DFT results

Calculations on cubic CdMg₃Se₄ in P4̄3m, #215 with Boltzmann equation in r²SCAN+rVV10 yield a fraction of the phonon thermal conductivity carried by interband tunneling at 300 K (r2SCAN BTE) of 1.49 %, a ratio of largest to smallest principal lattice thermal conductivity at 300 K from the phonon Boltzmann equation at the r²SCAN level of 1.00, a smallest eigenvalue of the κL tensor at 300 K (r2SCAN-BTE) of 8.56 W m-1 K-1, a r2SCAN Boltzmann-equation mean phonon linewidth relative to frequency at 300 K of 0.83 %, an average κL at 300 K (BTE, r2SCAN) of 8.56 W m-1 K-1 and a direction-averaged lattice thermal conductivity κL for 20 nm grains at 300 K from dispersion-corrected r2SCAN of 2.41 W m-1 K-1.
With DFT (r2SCAN), we obtain for quadruple perovskite Mn₄Cu₃PrO₁₂ a K0 of 226 GPa.
With r²SCAN with the coupling to phonons, we obtain for orthorhombic PrSi in Pnma, #62 an electronic heat capacity coefficient calculated with r2SCAN, after any correction for spin-orbit interaction of 4.30 mJ/(mol K²).
With r²SCAN+rVV10, we obtain for CuIn2AsTe2 in Cc a K0 of 53 GPa.
With r²SCAN+rVV10, we obtain for orthorhombic ZnRbI₃ in Cmc2₁, #36 a shear modulus G of 6 GPa and a Young's modulus E of 14 GPa.
With DFT (r2SCAN), we obtain for triclinic PtSi₃P₂ in P1, #1 a BTE-calculated LTC along the a axis at 300 K using r2SCAN of 27.30 W m-1 K-1, a κ_lat,b (300 K, BTE, r2SCAN) of 29.86 W m-1 K-1, a c-axis phonon thermal conductivity κph at T = 300 K (Boltzmann transport equation, r²SCAN meta-GGA) of 27.58 W m-1 K-1, a phonon mean free path at 50% cumulative lattice thermal conductivity at 300 K (BTE, r2SCAN) of 399.0 nm, an isotropic average of the lattice thermal conductivity tensor at 300 K without isotopic disorder (phonon Boltzmann equation, r2SCAN meta-GGA) of 28.56 W m-1 K-1 and a proportion of heat-carrying phonon scattering due to four-phonon interactions in an r2SCAN BTE calculation at 300 K of 2.2 %.
Calculations on rhombohedral Ga₂Mg₃S₆ in R3, #146 with r²SCAN+rVV10 yield a heat of formation of -1.24 eV per atom.
With the Bethe-Salpeter equation (on r²SCAN's bands, from G0W0's gap), we obtain for α-Bi₂O₃ in P2₁/c, #14 a calculated excitation energy of the lowest bright exciton (using the G0W0 quasiparticle gap) of 3.48 eV.
Calculations on V2AlC MAX phase in P63/mmc (spin-orbit: if heavy) with DFT (r2SCAN) yield an electrical resistivity of a square nanowire 8 nm wide at 300 K (r2SCAN, with any SOC correction) of 22.0 μΩ cm.
Calculations on Tb2Al3Ge4 in Cmce with DFT-PBEsol (remark: 4f moments left out) yield a magnetization M of 0.00 Bohr magnetons per atom.
Calculations on monoclinic W₂BaO₆ in C2/m, #12 with HSE06, on the structure from r²SCANh, of the electrons alone, at long wavelengths yield an index of refraction calculated with HSE06 of 2.075 and an optical birefringence from the HSE06 hybrid functional of 0.565.
With DFT (LDA), we obtain for a monoclinic Ga₂InTe₃(201̄) slab in C2/m, #12 an ionization potential (IP) of 5.10 eV.
With r²SCAN+rVV10, we obtain for rhombohedral CuGeAsSe in R3m, #160 an atomic volume of 21.5 Å³ per atom.
Calculations on tetragonal LiRbTe in P4/nmm, #129 with perturbation theory (r²SCAN) yield an electronic relative permittivity εel provided to AMSET of 4.1.
Calculations on tetragonal BaLi₂GeTe₄ in I4̄2m, #121 with hybrid DFT (HSE06) yield a κph at 300 K along the most thermally conductive direction, from the BTE at the HSE06 level of 1.69 W m-1 K-1.
With DFT (r2SCAN), we obtain for orthorhombic Zn₅Au₅Sr₂ in Cmmm, #65 a crystallographic density Dx of 10.43 g cm⁻³, an E_compound − E_competing phases of 56 meV/atom, an E_coh of 2.80 eV per atom and a N(EF) of 0.38 per eV per atom.
With r²SCAN+rVV10, we obtain for trigonal Ti₄HfTe₁₀ in P3̄m1, #164 a magnetization M of 0.00 Bohr magnetons per atom.
Calculations on monoclinic CaGeSe₂ in Pm, #6 with hybrid DFT (HSE06) yield a calculated band-gap energy of 1.14 eV.
Calculations on CaZnO2 in Pnma with DFT (r2SCAN) yield a crystallographic density Dx of 4.80 g cm⁻³, an E_compound − E_competing phases of 34 meV/atom and an E_coh of 4.70 eV per atom.
With r²SCAN, for the best-conducting or the mean polarisation, we obtain for PrFeCo4 in P-6m2 an energy of the first plasmon for the polarisation of highest conductivity or averaged over polarisations of 8.42 eV.
Calculations on LaTa2O6 in C2/m with DFT (r2SCAN) yield a K0 of 141 GPa.
Calculations on AgCu2SbS4 in Pmn21 with DFT (r2SCAN) yield an atomic volume of 20.9 Å³ per atom.
With at 0 K, r²SCAN+rVV10, we obtain for tetragonal GaCd₂CuTe₄ in I4̄2m, #121 a largest linear electro-optic coefficient at constant strain of 6.71 pm/V, a largest n³r at constant strain of 195.0 pm/V and a maximum clamped electro-optic figure of merit n³r/ε (ε along the field) of 16.17 pm/V.
Calculations on corundum-type In2O3 in R-3c with DFT (r2SCAN) yield a maximum directional lattice thermal conductivity at 300 K from the Boltzmann transport equation with r2SCAN of 16.08 W m-1 K-1 and a relative increase in r²SCAN κ_lat at T = 300 K on removing phonon-isotope scattering of 0.09 %.